HfO2 (Pca21), C on O's site next to Sr on Hf's site, charge -2, at a 4-fold site of O, C1 symmetry / r2SCAN / length of the defect's C-O bond: 1.598 Å / net spin magnetic moment: 0 Bohr magnetons